compound & symmetry & system & theory & remark & E$_{form}$ [eV] \\
\hline
monoclinic In$_{4}$Ga$_{2}$P$_{3}$Sb$_{3}$ & C2 & neutral antisite phosphorus on the indium sublattice (P$_{In}$) (site 2 of 2), relative to the pure elements, supercell of 24 atoms & BLYP & doubtful: it includes the strain energy of another functional's geometry & 1.58 \\
In2NAs & Pmc21 & neutral In vacancy (site 2 of 2), 32-atom cell, from the pure elements & r²SCAN+SOC & - & 3.47 \\
hexagonal VW$_{5}$N$_{6}$ & P$\bar{6}$m2 & neutral tungsten-site vacancy (v$_{W}$) (site 3 of 3), relative to the pure elements, supercell of 48 atoms & r2SCAN & - & -1.33 \\
tetragonal Ni$_{9}$Si$_{2}$Sb & P4/mmm & neutral antisite antimony on the silicon sublattice (Sb$_{Si}$), relative to the pure elements, supercell of 48 atoms & r²SCAN+rVV10 & - & 1.62 \\
RhPt2 & I4/mmm & neutral H interstitial, 27-atom cell, Pt-rich & PET-OMAD-S (machine-learned potential) & - & 0.54 \\
Pb2Bi2S3Po2 & P-3m1 & neutral Po interstitial, 36-atom cell, from the pure elements & LDA & doubtful: it includes the strain energy of another functional's geometry & 1.99 \\
orthorhombic GaAl$_{5}$N$_{6}$ & Amm2 & neutral gallium-site vacancy (V$_{Ga}$), relative to the pure elements, supercell of 48 atoms & PBEsol & - & 5.78 \\
Zr4NiCu & P4/mcc & neutral Cu-on-Zr antisite, 24-atom cell, from the pure elements & LDA & doubtful: it includes the strain energy of another functional's geometry & 1.20 \\